TiAg (Pm-3m); LDA; net moment 0.4 μB per atom
MoSn2S6 (C2/m), -2% uniaxial strain along [100]; rev-vdW-DF2; net moment 0.1 μB per atom
MnP2O7 (P63/m), spins alternating (0001) planes; LDA; net moment 0.0 μB per atom
MnB2 (P6/mmm), +0.8% biaxial strain in the (0001) plane; LDA; net moment 0.0 μB per atom [measured: unstrained MnB2 (AlB2 type, P6/mmm): saturation moment per atom = 0.0833 μB (bulk magnetic measurements)]